Formula	Symmetry	Case	Functional	Remark	Result
ordered Cd0.75Zn0.25O	Cm, monoclinic	-	DFT-LDA	-	volume 14.5 Å3/atom
Na3AsTe4	P-421c, tetragonal	-	DFT (PBE)	-	formation energy per atom -0.48 eV atom⁻¹
TiAl2BaO6	P4/mmm, tetragonal	-	DFT (PBEsol)	-	formation energy per atom -2.65 eV atom⁻¹
Ni7FeMn6	P4/mmm, tetragonal	-	SevenNet-0 (machine-learned potential)	doubtful: it relaxed to a cell whose proportions differ from the given one's by over 8%	arithmetic mean of the Voigt and Reuss shear moduli 30.61 GPa; Young's modulus E in the Hill approximation 85.49 GPa; elastic stiffness c11 154.6 GPa; elastic stiffness c12 123.0 GPa; elastic stiffness c13 133.3 GPa; elastic stiffness c33 147.9 GPa
indium bismuthide (InBi)	Pmmn, orthorhombic	(001) plane strained biaxially by -3%	DFT (PBEsol)	-	lattice parameter a 5.383 Å; lattice constant b 6.015 Å; unit-cell edge length c 3.526 Å; mass density 9.420 g/cc; mean nearest-neighbor separation 3.094 Å; shortest In nearest-neighbour distance 3.094 Å
AgPdRb2F6	Fm-3m, cubic	lattice parameters set to K2PdAgF6 values	vdW-DF-cx	-	N(E) within ~0.2 eV of E_F 0.377 states/eV per atom
ScTaSbP	P-6m2	-2.4% uniaxial strain along [1-100]	PET-OMat-S (machine-learned potential)	-	energy difference ΔE with respect to the unstrained lattice 2.516 meV/atom; uniaxial normal stress (compression negative) -1.654 GPa
indium(I) chloride (InCl)	-	ultrathin sheet	DFT (PBEsol)	-	valence band maximum below the vacuum level 5.20 eV
ordered Si0.75Ge0.25O2	Pmmm, orthorhombic	+1.5% [100] uniaxial strain, lateral dimensions fixed	GLLB-SC	-	average electron effective mass 0.46 m_e
Fe2CO	R-3m	spins alternating (11-20) planes	DFT-LDA	-	volume 8.4 Å3/atom
ordered Sn0.5Ge0.5O2	Pmn21, orthorhombic	-	DFT (PBEsol)	-	calculated minimum direct energy gap 0.974 eV
NbW2Mo2	Fmm2	-1.5% biaxial strain in the (001) plane	DFT (PBEsol)	-	volume 15.6 Å3/atom